Simulation summary

Calculations on an O atom (bonded to 3 In and 1 Zn; 3.34 Å from the defect) at interstitial H (charge +1; as a hydroxyl; nearest metals Zn at 2.4 Å, In at 2.5 Å, In at 2.7 Å, In at 2.7 Å and Zn at 3.6 Å) in InGaZnO4 (amorphous, low density, 5.24 g/cm³) with LAK on r2SCAN geometries (remark: such values missed their lab check; a learned potential made the glass) yield a ¹⁷O quadrupole coupling constant (C_Q) of -3.19 MHz.